First-principles data

Compound	System	Functional	Remark	Core-level Ir 4f7/2 binding energy (from the Fermi level, calibrated to one measured line) [eV]	Core-level Ir 4f7/2 binding-energy shift (relative to the substrate's own line) [eV]
Ir(111) slab with a p(2×2) array of O adatoms in threefold fcc positions (¼ monolayer)	surface Ir atom (bonded to 9 Ir, and to O and C of the adsorbate; 1.3 Å below the adsorbate-free surface's top heavy atom) beside reacted CoCp(CO)2 (split into C6H5CoO (on Ir) and CO (on Ir)), coverage = 0.98/nm2	RPBE ΔSCF on r²SCAN+rVV10 geometries	its lab check passed, but had no case like this; other products may be lower	60.47	-0.33